Computed values

crystal & space group & case & functional & remark & result \\
\hline
Hf3N8Sc5 & R-3m & - & GGA-PBEsol & - & density of states within about 0.4 eV of the Fermi level 0.200 states/eV per atom \\
Hf3PtS4Te4 & P2/m & +3% biaxial strain in (100), no Poisson relaxation & MVS & - & density of states within about 0.4 eV of the Fermi level 0.206 states/eV per atom \\
Fe2Mo & P63/mmc & +1.5% biaxial strain in the (11-20) plane & vdW-DF2 & doubtful & density of states within about 0.4 eV of the Fermi level 1.141 states/eV per atom; spin polarisation near the Fermi level 12.48 %; largest spin moment on one atom 1.274 μB \\
SnTi6Zn & P4/mmm & [001] axis strained uniaxially by -3% & r²SCAN & - & density of states within about 0.4 eV of the Fermi level 1.227 states/eV per atom; energy relative to the unstrained cell 3.701 meV/atom; uniaxial stress, positive in tension -1.867 GPa \\